## interstitial C near the interface of SiO2 on 4H-SiC(11-20), 6.4 Å into the 4H-SiC from interface 1, bonded to 1 C + 2 Si at charge +2, bonded to 1 C + 3 Si at charge -2
TASK results
remark: one site in one model; the same calculation in HSE06 missed its lab check
trap energy ET − EV for the +2/+1 transition, with EV of 4H-SiC: 0.81 eV
trap energy ET − EV for the +1/0 transition, with EV of 4H-SiC: 1.33 eV
trap energy ET − EV for the 0/-1 transition, with EV of 4H-SiC: 2.11 eV
trap energy ET − EV for the -1/-2 transition, with EV of 4H-SiC: 2.44 eV